{"formula": "trigonal platinum(IV) sulfide", "sg": "P-3m1", "case": "two-dimensional structure, 4 ML", "xc": "MS2", "ionization energy [eV]": 5.43}
{"formula": "monoclinic AlGaInP3", "sg": "Cm", "xc": "PBE0@PBE", "calculated E_g^dir [eV]": 2.916}
{"formula": "hexagonal VRu3Zr3Si2", "sg": "P-62m", "case": "(10-10) surface, 22.9 Å thick layer", "xc": "r2SCAN", "electron work function [eV]": 3.45}
{"formula": "orthorhombic ordered Ge0.125Si0.875", "sg": "Amm2", "case": "V_Si (q = 0) defect (site 3 of 5), in the silicon-rich limit, using a cell of 32 atoms", "xc": "r2SCAN", "remark": "doubtful: it includes the strain energy of another functional's geometry", "defect formation energy [eV]": 3.57}
{"formula": "InAlSb2", "sg": "I-42d", "case": "neutral In-on-Sb antisite, 32-atom cell, from the pure elements", "xc": "PET-OMAD-S+D3(BJ) (machine-learned potential)", "defect formation energy [eV]": 1.83}
{"formula": "3C-silicon carbide", "case": "Al_Si defect, substitution level 1/16", "xc": "PBE", "remark": "doubtful: it includes the strain energy of another functional's geometry", "substitution energy [eV]": 1.63}
{"formula": "monoclinic ordered GeS0.2Te0.8", "sg": "Cm", "case": "(010) surface, 4.1 Å thick layer", "xc": "PBEsol", "electron affinity (EA) [eV]": 3.95}
{"formula": "Sn2HfSe6", "case": "two-dimensional structure", "xc": "PET-MAD-S 1.6 (machine-learned potential)", "ΔE_f [eV/atom]": -0.74}
{"formula": "L12 ScAl3", "sg": "Pm-3m", "xc": "WC", "electronic DOS in a window of about ±0.2 eV centered on the Fermi energy [states/eV per atom]": 0.327, "Fermi-surface average of v_F [10⁵ m/s]": 7.170}
{"formula": "wurtzite boron phosphide", "sg": "P63mc", "case": "(10-10) surface, 8.3 Å thick layer", "measured": "bulk BP (adamantine, F-43m): band gap 2.0 eV (300 K)", "xc": "LDA", "calculated energy gap [eV]": 0.66}
{"formula": "orthorhombic ordered In0.4Al0.6Sb", "sg": "Imm2", "xc": "r2SCAN", "orientationally averaged effective hole mass (harmonic average) [m_e]": 0.294}
{"formula": "rhombohedral ordered HgS0.6Se0.4", "sg": "R3m", "case": "(11-20) surface, 8.5 Å thick layer", "xc": "PET-OMat-S (machine-learned potential)", "γ_surf [J/m^2]": 0.10}
{"formula": "hexagonal PtMg2Si", "sg": "P63/mmc", "xc": "PBEsol", "calculated energy gap [eV]": 0.00}
{"formula": "ScInGa2O6", "sg": "P3m1", "case": "neutral O vacancy (next to 4 Ga), 30-atom cell", "xc": "rSCAN", "calculated maximum bandgap in the neighbourhood of the Fermi energy [eV]": 1.362, "calculated E_LUMO − E_HOMO [eV]": 0.753}
{"formula": "trigonal NiCoTiSi6", "sg": "P3m1", "case": "V_Si (q = 0) defect (next to 1 Co, 3 Ni and 6 Si), 36-atom supercell", "xc": "PBEsol", "electronic DOS in a window of about ±0.4 eV centered on the Fermi energy [states/eV per atom]": 0.367}
{"formula": "TiNbO4", "sg": "I-4m2", "xc": "HSEsol", "calculated energy gap [eV]": 0.00}